Q: What does r²SCAN+U give for monoclinic F5 Mo1 Zn1 in C2/c, #15?
A: The magnetic moment per atom is 0.00 μB per atom.

Task: estimate the r²SCAN+U+rVV10 result for tetragonal Cl2 F2 Mn1 Tl2 in I4/mmm, #139.
Answer: magnetic moment per atom 0.00 μB per atom

Q: What does r²SCAN+U give for monoclinic Bi1 Fe1 O6 Sr2 in P21/c, #14?
A: The magnetic moment per atom is 0.00 μB per atom.

Task: estimate the r2SCAN result for rhombohedral V4CH3 in R-3m, #166.
Answer: magnetic moment per atom 0.13 μB per atom

Task: estimate the r2SCAN result for tetragonal Al5 Hf1 Mn1 in P4/mmm, #123.
Answer: magnetic moment per atom 0.00 μB per atom

Task: estimate the r²SCAN+rVV10 result for orthorhombic Cl3 I2 Np1 in Imm2, #44.
Answer: magnetic moment per atom 0.00 μB per atom

Q: What does r2SCAN give for Eu2Ti2O7 pyrochlore?
A: The magnetic moment per atom is 1.09 μB per atom.

Task: estimate the r2SCAN result for tetragonal In5 Rh1 Ti1 in P4/mmm, #123.
Answer: magnetic moment per atom 0.00 μB per atom

Q: What does r²SCAN+U give for monoclinic Ca1 F6 Na2 Ni1 in P21/c, #14?
A: The magnetic moment per atom is 0.20 μB per atom.

Q: What does r2SCAN give for Y5Mg2Fe2 in Cmce?
A: The magnetic moment per atom is 0.00 μB per atom.

Task: estimate the r2SCAN result for tetragonal Ag1 Mg5 Ni4 in P4/mmm, #123.
Answer: magnetic moment per atom 0.00 μB per atom

Task: estimate the r²SCAN+U result for monoclinic Mn4 O9 Ta2 in Cc, #9.
Answer: magnetic moment per atom 0.00 μB per atom

Q: What does r²SCAN+rVV10 give for monoclinic Cr1 Mn1 Na2 Te4 in P2/m, #10?
A: The magnetic moment per atom is 0.88 μB per atom.

Task: estimate the r2SCAN result for triclinic Ba2 O6 Pu1 Sc1 in P-1, #2.
Answer: magnetic moment per atom 0.00 μB per atom

Task: estimate the r2SCAN result for monoclinic tricobalt tetraselenide.
Answer: magnetic moment per atom 0.00 μB per atom

Task: estimate the r2SCAN result for monoclinic Au2 Co1 Y8 in C2/m, #12.
Answer: magnetic moment per atom 0.00 μB per atom

Task: estimate the r2SCAN result for tetragonal As4 Pd3 Sr2 Ti1 in P-4m2, #115.
Answer: magnetic moment per atom 0.00 μB per atom

Task: estimate the r²SCAN+rVV10 result for orthorhombic Cs1 F2 Np1 Se1 in Cmcm, #63.
Answer: magnetic moment per atom 0.80 μB per atom

Q: What does r²SCAN+rVV10 give for K2TcI2Cl4 in C2/m?
A: The magnetic moment per atom is 0.00 μB per atom.

Task: estimate the r2SCAN result for monoclinic O8 Ru1 Tl1 V2 in C2/m, #12.
Answer: magnetic moment per atom 0.00 μB per atom

Task: estimate the r²SCAN+U+rVV10 result for Tl3CuBr9 in Cc.
Answer: magnetic moment per atom 0.08 μB per atom

Q: What does r²SCAN+U give for monoclinic Ca3 O14 Si4 V2 in C2/c, #15?
A: The magnetic moment per atom is 0.00 μB per atom.

Q: What does r²SCAN+U give for Ba2CeNbO6 in C2/m?
A: The magnetic moment per atom is 0.10 μB per atom.

Q: What does r2SCAN give for monoclinic Mn2 Pd4 Pt3 in C2/m, #12?
A: The magnetic moment per atom is 0.00 μB per atom.